DFT results

When K2ReF6 in P42/mnm is calculated with r²SCAN, the ΔE$_{f}$ is -2.7 eV/atom.